Computed values

With harmonic transition-state theory on rev-vdW-DF2, we obtain for the reaction Al(Me-amd)Cl2* → Al(Me-amd)Cl* + Cl* on Al-terminated NiAl(100) (Me-amd: N,N'-dimethylacetamidinate) (remark: this method missed its lab check on barriers) a log10(k_f/s⁻¹) at 200 °C of 8.3, a log10(k_f/s⁻¹) at 300 °C of 9.2, a log10(k_f/s⁻¹) at 400 °C of 9.8, a log10 of the reverse rate constant in s⁻¹ at 300 °C, per site at unit coverages of 8.0 and a log₁₀ of the surface reaction probability per collision from the gas phase at 300 °C of 0.0. Calculations on the reaction Ti(CH3)Cl3* → Ti(CH3)Cl2* + Cl* on Al-terminated γ-TiAl(110) precovered with 8.8 Cl per nm² (supercell area of 1.37 nm²) with harmonic transition-state theory on rev-vdW-DF2 (remark: this method missed its lab check on clean surfaces' barriers; the surface itself rearranges; the layer rearranges into a lower form than its reference; an adsorbed state may be short-lived; counts from the reactant's rearranged layer; the top may be too high, as its layer is in a higher form than the reactant's; the search may have missed a lower arrangement of the layer; may include a further rebuilding of the surface; the layer is metastable; only an estimate, as no saddle converged; may be too fast, as any rise to the separated fragments isn't counted) yield a log10(k_f/s⁻¹) at 200 °C of -18.4, a log10(k_f/s⁻¹) at 300 °C of -13.5 and a log10(k_f/s⁻¹) at 400 °C of -10.0. Calculations on the reaction Cu(P(CH3)3)(acac)* + H* → Cu(P(CH3)3)* + Hacac* on Al/Cu-terminated η2-CuAl(001) (axes b < c < a) (Hacac: acetylacetone (enol), acac: acetylacetonate) with harmonic transition-state theory on r²SCAN+rVV10//rev-vdW-DF2 (remark: the same calculation in rev-vdW-DF2 missed its lab check on barriers; the path's real top is probably higher; only an estimate, as no saddle converged) yield a log10 of the forward rate constant in s⁻¹ at 200 °C, per site at unit coverages of -3.7, a log10 of the forward rate constant in s⁻¹ at 300 °C, per site at unit coverages of -0.8, a log10 of the forward rate constant in s⁻¹ at 400 °C, per site at unit coverages of 1.3 and a log10 of the reverse rate constant in s⁻¹ at 300 °C, per site at unit coverages of -0.6. With harmonic transition-state theory on RPBE//rev-vdW-DF2, we obtain for the reaction SiI2OH* → SiI2* + OH* on Mo/Si-terminated tetragonal MoSi2(110) a log10(k_f/s⁻¹) at 200 °C of 1.1, a log10(k_f/s⁻¹) at 300 °C of 3.0, a log10(k_f/s⁻¹) at 400 °C of 4.3 and a log10 of the reverse rate constant in s⁻¹ at 300 °C, per site at unit coverages of 10.1.